First-principles data

1. Tl4MnI7 [P21/m]: r²SCAN+U+rVV10 average volume per atom 41.5 Å^3/atom
2. Y2Rh5GeB2 [P4/mbm]: r2SCAN g(EF) 0.19 per eV per atom
3. Zr5Al [P-62m]: r2SCAN nearest-neighbour spacing d(Zr–Zr) 3.01 Å, dNN(Zr–Al) 3.08 Å
4. CrAlPt₂O₈ [Immm, orthorhombic]: r2SCAN bare conduction-electron plasma energy Ep 1.80 eV, lowest unscreened intraband plasma energy over electric-field directions 1.61 eV, ħω of the lowest plasmon 1.16 eV, optical transparency window width ΔE above the plasmon 0.30 eV, opaque-surface solar absorptance α_sol 74 %, daylight transmittance of a 10 nm film 70 %
5. Na2ZnP2O7 [P42/mnm]: r²SCAN + spin-orbit coupling SOC-induced valence-band spin splitting 0.00 meV, linear spin-splitting coefficient for holes 0.00 eV Å, magnitude of the conduction-band spin splitting 0.00 meV, conduction-band spin-splitting coefficient α 0.00 eV Å
6. IrTi [Cmcm, orthorhombic]: r2SCAN dNN(Ti–Ir) 2.53 Å
7. Zn₄AgNi₃ [R3̄m, rhombohedral]: r2SCAN g(EF) 0.47 per eV per atom
8. Si₂Te [Cmcm, orthorhombic]: r²SCAN+rVV10 average Bader volume per Si atom 19.2 Å^3, average Bader volume per Te atom 39.2 Å^3
9. MgIrIn4 [I4/mcm]: r2SCAN plasma energy 3.90 eV, vF,rms 5.53 ×10⁵ m/s, λ × ρ0 19.4 ×10⁻¹⁶ Ω m², plasma frequency along the direction where it is lowest 3.69 eV, plasma frequency along the direction where it is highest 4.29 eV, resistivity scaling figure of merit ρλ for the best axis 16.8 ×10⁻¹⁶ Ω m²
10. AgIn(SO4)2 [R-3]: r²SCAN + spin-orbit coupling SOC-induced valence-band spin splitting 0.00 meV, linear spin-splitting coefficient for holes 0.00 eV Å, magnitude of the conduction-band spin splitting 0.00 meV, conduction-band spin-splitting coefficient α 0.00 eV Å
11. WCuLi₄O₆ [C2, monoclinic]: r2SCAN density-of-states mass of conduction electrons 12 m₀, effective conduction band density of states (300 K) 1.1e+21 cm^-3, splitting between the lowest CB and the next like-spin CB 1.13 eV, hole eff. mass 18 m₀, hole DOS effective mass 16 m₀, effective valence band density of states (300 K) 1.7e+21 cm^-3
12. Ba4PtGa3 [Pmm2]: r2SCAN number of electrons in occupied 5p states per Ba atom 6.0, occupied Ba 5p band center relative to the Fermi level -14.20 eV, number of electrons in occupied 5d states per Pt atom 9.3, occupied Pt 5d band center relative to the Fermi level -3.02 eV, number of electrons in occupied 4s states per Ga atom 1.4, occupied Ga 4s band center relative to the Fermi level -6.07 eV
13. CoMnGe₄ [I4/m, tetragonal]: r2SCAN average net Bader charge per Mn atom 0.61 e, average net Bader charge per Co atom -0.25 e, average net Bader charge per Ge atom -0.09 e
14. C28H22Br4O4 [P-1]: r²SCAN+rVV10 formation enthalpy -0.13 eV per atom
15. Rh₂YGeSi [P4/nmm, tetragonal]: r2SCAN formation enthalpy -1.03 eV per atom
16. NbSe₂Cl₂ [P1̄, triclinic]: r²SCAN+rVV10 B0 30 GPa
17. K₂B₆H₆ [Fm3̄m, cubic]: r2SCAN CBM effective mass 1.10 m₀
18. InK₃F₄ [Pmn2₁, orthorhombic]: r2SCAN CBM effective mass 1.10 m₀
19. AlAgSc [P6₃/mmc, hexagonal]: r2SCAN lightness in the CIE L*a*b* color space 75, CIELAB a* 6, CIE 1976 b* coordinate 9, metric chroma C*ab 11
20. LaNi2PN [Cmcm]: r2SCAN reflectance (λ = 450 nm) 38 %, reflectance (λ = 550 nm) 40 %, reflectance (λ = 633 nm) 45 %, reflectance (λ = 650 nm) 45 %
21. Al₄IrNiSr₂ [Amm2, orthorhombic]: r2SCAN bulk resistivity times mean free path along the axis where the product is largest 28.3 ×10⁻¹⁶ Ω m²
22. CoSb₂O₃Br₂ [P1̄, triclinic]: r²SCAN+U+rVV10 hole mass 27° off [11̄0] 0.67 m₀, hole mass 7° off [110] 3.7 m₀, effective mass of holes at 6° to the ab-plane normal 11 m₀
23. VTeS [C2/m, monoclinic]: r²SCAN+rVV10 average net Bader charge per V atom 1.34 e, average net Bader charge per Te atom -0.42 e, average net Bader charge per S atom -0.93 e
24. Ti₂K₅S₆ [C2/c, monoclinic]: r²SCAN+rVV10 convex hull distance ΔE_hull 13 meV atom⁻¹, atomization energy per atom 4.11 eV per atom, density ρ 2.05 g/cm^3
25. GaSrAs [Pnma, orthorhombic]: r²SCAN+rVV10 lightness in the CIE L*a*b* color space 70, CIELAB a* 1, CIE 1976 b* coordinate -3, metric chroma C*ab 4
26. C₁₂H₁₂AgNO₃S [P2₁, monoclinic]: r²SCAN+rVV10 number of electrons in occupied 4d states per Ag atom 9.9, VBM-referenced center of mass of the occupied Ag 4d partial DOS -1.66 eV, number of electrons in occupied 2p states per C atom 2.9, VBM-referenced center of mass of the occupied C 2p partial DOS -5.16 eV, number of electrons in occupied 2p states per O atom 4.9, VBM-referenced center of mass of the occupied O 2p partial DOS -3.76 eV
27. PbRbCsF₆ [P312, trigonal]: r2SCAN E(VB) − E(VB−1) 0.00 eV
28. AuMg₃N [Pm3̄m, cubic]: r2SCAN bare conduction-electron plasma energy Ep 5.11 eV, ħω of the lowest plasmon 8.92 eV, negative of the ratio of the real to the imaginary part of the permittivity at 633 nm 1.2, opaque-surface solar absorptance α_sol 37 %, daylight transmittance of a 10 nm film 54 %, average interband contribution to Im(ε) in the 800–2500 nm range 24
29. Sc₂C₃N₆ [C2/m, monoclinic]: r2SCAN average Bader volume per Sc atom 9.2 Å^3, average Bader volume per C atom 5.2 Å^3, average Bader volume per N atom 14.4 Å^3
30. Zn₁₅Mn₂Y₂ [R3̄m, rhombohedral]: r2SCAN magnetization M 0.00 μB/atom
31. CuIr₅Sc₆ [Cmmm, orthorhombic]: r2SCAN spectral position of the reflectivity minimum 400 nm, R_min at the reflectivity dip 29 %
32. Cr2Pd6Pt [Fmmm]: r2SCAN EFG tensor eigenvalue Vzz for Cr 2.33 ×10²¹ V/m², Cr-site field-gradient asymmetry parameter 0.18, absolute value of eQV_zz/h at the chromium nucleus 8.45 MHz, highest Cr NQR frequency 4.25 MHz